First-principles data

Task: estimate the r²SCAN+rVV10 result for Cd(SH)I (space group P63mc).
Answer: bulk elastic modulus 24 GPa

Q: What does r²SCAN, Reuss's bound at 300 K give for Cr₄SnSe₈ (space group F4̄3m, cubic)?
A: The BR (300 K, r2SCAN) is 49.2 GPa.